Calculations on TaCo2NiSi5 (space group P3m1) with r2SCAN (remark: doubtful: it includes the strain energy of another functional's geometry) yield a ΔH$_{f}$ of -0.4 eV/atom.

With PET-MAD-S 1.6 (machine-learned potential), we obtain for a neutral Zr vacancy defect (Vac$_\text{Zr}$) in Zr$_{2}$Hf$_{2}$N$_{3}$ (space group P$\bar{1}$, no. 2) (28-atom cell, from the pure elements) an E$_{f}$ of 3.4 eV.